First-principles data

At the hybrid DFT (HSE06) level, NaAgI6 (P-1) ((001) plane strained biaxially by -0.75%) shows an effective mass of electrons of 1.07 m_0. According to DFT (r2SCAN), Ti3C2As (P6_3/mmc) ((10-10) plane strained biaxially by -3%) has a c of 16.41 Å, a calculated density of 5.700 g cm⁻³, a mean distance to the closest neighbouring atom of 2.178 Å, a shortest Ti–neighbor distance in the first coordination shell of 2.082 Å, a distance from titanium to the furthest atom in its first coordination sphere of 2.252 Å and a lattice strain Δd/d0 of the (10-10) planes of 2.713 %. At the hybrid DFT (HSE06) level, CdIn7 (Fm-3m) (remark: doubtful) shows an electronic DOS in a window of about ±0.2 eV centered on the Fermi energy of 0.445 states/eV per atom. According to DFT (PBEsol), beta-Nb2C (P-31m) (+3.38% shear, axes [11-20] and [1-100]) has an electronic DOS in a window of about ±0.2 eV centered on the Fermi energy of 0.440 states/eV per atom, an E_strained − E_unstrained of 6.385 meV per atom and a shear stress of 4.282 GPa. According to MACE-MPA-0 (machine-learned potential), Ba2MnZnO2SeS (P3m1) has a lowest zone-center optical phonon frequency (negative if imaginary) of 28.91 1/cm. At the DFT (PBEsol) level, YPdMn (Pmma) (remark: not the ground state; doubtful) shows a Debye temperature ΘD from the average sound velocity of 283.4 K. At the HLE17 level, Cd3ZnSe2Te2 (R3m) shows an effective mass of electrons of 0.14 m_0. According to hybrid DFT (HSE06), CuInSnTeSe3 (P1) (+1.2% uniaxial strain along [010]) has a calculated Eg (direct) of 1.256 eV, an E_strained − E_unstrained of 0.326 meV per atom and an axial stress under uniaxial loading (tensile positive) of 0.330 GPa. According to CHGNet 0.3.0 (machine-learned potential), ScRh4In3 (Pmmm) (ε_[010] = +3%, uniaxial) has an average volume per atom of 17 Å3/atom. According to rev-vdW-DF2, Mo4TiSe8Te2 (P3m1) has an average volume per atom of 21 Å3/atom. At the DFT (PBEsol) level, Ag2CuAu3 (P3m1) shows an E_form of 0.0 eV per atom. At the DFT-LDA level, C6H2Br2N2O (P212121) shows a calculated Eg (direct) of 1.902 eV. At the DFT-LDA level, HfNbPtS6 (P3m1) (-4.5% biaxial strain in the (0001) plane) shows an electronic DOS in a window of about ±0.2 eV centered on the Fermi energy of 0.265 states/eV per atom. According to DFT-LDA, WC (P6_3/mmc) has an electronic DOS in a window of about ±0.2 eV centered on the Fermi energy of 0.577 states/eV per atom. According to SevenNet-0 (machine-learned potential), NaGaHfTe4 (Cm) has a bulk modulus K of 22 GPa. At the hybrid DFT (HSE06) level, V6Cr2Mo3In (Immm) shows an electronic DOS in a window of about ±0.4 eV centered on the Fermi energy of 0.548 states/eV per atom. According to hybrid DFT (HSE06), NiPdCu4Zn6 (I4/mmm) has an average volume per atom of 13 Å3/atom. At the DFT (PBEsol) level, V2CrCo9 (P4/mmm) shows an E_form of -0.1 eV per atom. According to DFT (r2SCAN), Mg2Hg3Zn2Te7 (R3m) ((10-10) plane strained biaxially by -1.5%) has a calculated Eg (direct) of 0.502 eV. According to rVV10, C4H24Cl2N8NiO8Se4 (P-1) (with the lattice vectors of C4H24Cl2N8NiO8S4) has a maximum site-projected spin moment of 1.479 μB. At the hybrid DFT (HSE06) level, VSnS3Se (Ima2) (+1% biaxial strain in the (001) plane) (remark: doubtful: the cells may be in different spin or electronic states, so their differences needn't come from the stated change) shows an electronic DOS in a window of about ±0.4 eV centered on the Fermi energy of 0.231 states/eV per atom, a spin polarisation near the Fermi level of 44.49 % and a maximum site-projected spin moment of 1.310 μB. At the PET-OMat-S (machine-learned potential) level, MnFe6Ga6 (Immm) shows an E_form of -0.1 eV per atom. According to DFT (PBEsol), Pd8Mn (I4/mmm) (opposite spins on successive (110) layers) (remark: doubtful: the k-mesh, or the interpolation on it, may be too coarse) has an energy difference ΔE with respect to the ferromagnetically initialised state of -10.41 meV per Mn atom. According to DFT (r2SCAN), HfTiSi4 (F222) (+2.4% biaxial strain in (001), no Poisson relaxation) has an electronic DOS in a window of about ±0.2 eV centered on the Fermi energy of 0.337 states/eV per atom and a mean in-plane normal stress in the tension-positive convention of 7.018 GPa.